Simulation summary

Q: What does optPBE-vdW give for Lu3Bi2SbO6 in C2/m?
A: The LuBiO$_{2}$–LuSbO$_{2}$ mixing energy (R-3m endmembers as reference) is 0.015 meV atom⁻¹.